DFT results

IrRhZnSi (F-43m), (110) surface, 4.2 Å film by HSE06 -> WF 4.85 eV
zircon-type BiO4V, Ag substitutional on Bi (Ag_Bi), 1 in 8 by GW (G0W0@PBE) -> computed largest energy gap near the Fermi level 2.520 eV, computed E_gap (HOMO-LUMO) 1.442 eV
As4BGa4Sb (R3m), (11-20) face, 3.9 Å film by BEEF-vdW -> CBM depth below vacuum 3.97 eV
Ge4Si3Sn3 (Imm2), Ga substitutional on Sn (Ga_Sn) (site 2 of 3), 1 in 9 by HSE06 -> substitution energy E_sub 0.09 eV
As4BGa3 (P3m1), neutral B vacancy (V_B), 32-atom cell by PBEsol -> density of states within about 0.4 eV of the Fermi energy 0.177 states/eV per atom
Cs2NaBiCl6 (Fm-3m), neutral Bi interstitial, 30-atom cell, from the pure elements by LDA (remark: doubtful: it includes the strain energy of another functional's geometry) -> defect formation energy 3.05 eV
LaBiO4 (C2/c), (001) surface, 10.3 Å film by HSE12 -> CBM depth below vacuum 4.28 eV
GeS2Se4Sn2 (C2/m), Bi substitutional on Sn (Bi_Sn), 1 in 6 by RS-DDH -> computed largest energy gap near the Fermi level 0.357 eV, computed E_gap (HOMO-LUMO) 0.000 eV